- CCF3 on Rh(100): rev-vdW-DF2 net Bader charge on the adsorbate -0.58 e, work function change on adsorption (one adsorbate per 1.16 nm²) 0.36 eV, highest harmonic wavenumber of the adsorbate 1128 cm-1
- gas-phase EI fragmentation TiCl4(NH3) + e⁻ → [TiCl3(NH3)]⁺ + Cl + 2e⁻: CCSD(T)//ωB97X-D3(BJ) (remark: not checked against measurements; some of this molecule's thresholds have a large triples correction) thermochemical threshold energy at 0 K 10.58 eV
- monoclinic ZrO2, Ti-for-Zr substitution, charge -1, spin 1/2, about C1 symmetry, nucleus: O with 3 Zr at 2.13 to 2.25 Å and 1 Ti at 2.20 Å, 2.2 Å from the atom with the most spin: r2SCAN on HSE06 geometries (remark: in a test radical the isotropic part was over 25% off the all-electron value) isotropic ¹⁷O hyperfine coupling a 1.06 MHz, axial ¹⁷O hyperfine coupling b (A∥ = a + 2b) -1.48 MHz
- N-decorated O vacancy near the interface of amorphous Al2O3 on amorphous InGaZnO4, 0.6 Å into the amorphous Al2O3 from interface 1: TASK (remark: one site in one model; a metastable level in HSE06; the passivant doesn't stay bonded at the defect; includes a wider rearrangement of the stack; an unsure charge correction; its depth differs with its charge; the same calculation in HSE06 missed its lab check) transition level above valence band of amorphous InGaZnO4 (+5/+4) 0.36 eV
- gaseous MoH(OOH)Cp2: ωB97X-D3(BJ) dipole moment 2.03 D
- intragranular diffusion of H in bulk Ru: r2SCAN+rVV10 (remark: the same calculation in r2SCAN missed its lab check) activation energy including any defect formation 0.54 eV
- α-cristobalite SiO2(101) with a single-silanol density of 4.9 nm⁻², band of the O-H stretch of OH bonded to Si (one mode per cell) at the reacting site before the step O-SiMe3* + AlMe3 → O-AlMe2* + SiMe4 (earlier: SiMe3(NMe2) binds at O-H and loses NMe2 as HNMe2), 1.6 nm² cell: DFT (PBEsol) mean length of the stretching bonds 0.975 Å
- amorphous indium gallium zinc oxide with an atomic ratio of In:Ga:Zn = 2:3:1, In atom (with a share of the trapped electrons; neighbours O at 2.08, 2.12, 2.12 and 2.36 Å; nearest metal Zn at 2.53 Å; 2.2 Å from the defect) at an O vacancy with one H 2.9 Å away (charge -1; as H on metal; the missing O was bonded to 2 In and 2 Ga; the metals nearest to the vacant site are Zn at 0.9 Å, In at 2.2 Å, In at 2.4 Å, Ga at 2.6 Å and Zn at 3.4 Å): LAK ΔSCF on r2SCAN geometries (remark: not checked against measurements; a learned potential made the glass; metals trap two of the electrons, and in HSE06 such forms are almost never as stable as charge +1; without the cell's charged background, about 0.2 eV higher per unit of positive charge) core-level In 3d binding-energy shift (relative to its element's mean in the defect-free film) -0.52 eV
- transition state for gas-phase ligand exchange between WH3(O)Cl and SiH4 to give WH4(O) and SiH3Cl, singlet path: ωB97X-D3(BJ) Si-Cl distance (forming bond) 2.34 Å, Si-Cl Mayer bond order (forming bond) 0.65
- α-PdCl2(110), reaction Pd(Me2amd)* + Cl* → Pd vacancy + PdCl(Me2amd)(g) (Me2amd = N,N'-dimethylacetamidinate) at a top Pd atom (originally bonded to 4 Cl), 1.55 nm² cell: HSE06-D3(BJ)//r2SCAN+rVV10 (remark: not checked against measurements) desorption energy of the etch product 4.48 eV
- the aqueous cleavage of the Si-H bond of Si(OH)3-H by NH2O⁻, 3 further explicit waters, etchant at 1 mol/L, an alternative to the lowest path found, associative path: ωB97M-V/C-PCM//B3LYP-D4 (remark: this method missed its lab check) Gibbs energy barrier at 25 °C (largest rise from the reactants or any minimum reached first) 65.2 kJ/mol
- amorphous indium gallium zinc oxide with an atomic ratio of In:Ga:Zn = 3:1:1, O atom (bonded to 3 In at 2.10 to 2.14 Å), defect-free, quenched sample 8: DFT (r2SCAN) (remark: such values missed their lab check; a learned potential made the glass) quadrupole coupling C_Q of ¹⁷O 4.42 MHz, field-gradient asymmetry η 0.47